| crystal | space group | case | theory | surface energy [J m⁻²] |
|---|---|---|---|---|
| Ca3YNi8 | R3m | (0001) surface | DFT (r2SCAN) | 1.15 |
| Co₄Ni₃(107) slab | No. 139 | - | DFT (r2SCAN) | 2.26 |